Calculated properties

Calculations on Zn on Al's site in Ga3AlP4 (space group P-43m) (an ordered alloy) with HSE06 yield a shortest Zn–P separation, defect charge -1 of 2.36 Å and a Δr(Zn) from the lattice site, q = -1 of 0.00 Å.